Calculated properties

ZnAu (001) surface (P2₁3), 7.5 Å film | PBEsol | computed band gap 0.0 eV; vs experimental value: bulk ZnAu (CsCl type, Pm-3m): band gap = 0 eV (a metal, no gap)
Ba4SbBr5 (C2/m) | HSE06 | computed band gap 2.4 eV
KZnP, (11-20) film, about 10 Å thick (on the ordered crystal's own axes), with Na for the outermost K | HSE06 | computed band gap 1.9 eV
MgBa₂F₆, (100) slab, about 8 Å thick (on the ordered crystal's own axes), with Cl for the outermost F | HISS | computed band gap 7.0 eV
LaS2 (Pnma), (100) surface, 12.1 Å film | HISS | computed band gap 1.5 eV
BaMnFeAs2 (I-4m2), (100) surface, 5.9 Å film | HSE03 | computed band gap 0.0 eV
GaRuMnTa (110) surface (F4̄3m), 8.5 Å film | PBEsol | computed band gap 0.0 eV
Ga₃NPSb (010) surface (Cm), 5.6 Å film | HISS | computed band gap 1.5 eV